Computed values

Compound; Symmetry; Case; Method; Remark; Result
gaseous tris(dimethylamido)indium (In(NMe2)3); -; "N atom (bonded to 2 C and In; one of 3 alike), isolated molecule"; HSE06 ΔSCF on r2SCAN+rVV10 geometries; its lab check passed, but lacked some of these elements; "core-level N 1s binding energy (from the vacuum level, calibrated to one measured line) 403.28 eV; core-level N 1s binding-energy shift (relative to N bonded to 3 H in gaseous NH3) -2.24 eV"
alpha-quartz SiO2; P3221; interstitial Na, net spin 1 μB at charge 0 and 0 μB at charge -1, in a metastable form at charge 0; HISS; "one charge is never the lowest (negative U); such values missed their lab check"; "relaxation energy (charge 0, from the geometry of charge -1) 2.97 eV; Huang Rhys factor (charge 0, from the geometry of charge -1) 130; effective phonon energy (charge 0, along the 0/-1 configuration coordinate) 21 meV; relaxation energy (charge -1, from the geometry of charge 0) 2.53 eV; Huang Rhys factor (charge -1, from the geometry of charge 0) 79; effective phonon energy (charge -1, along the 0/-1 configuration coordinate) 29 meV"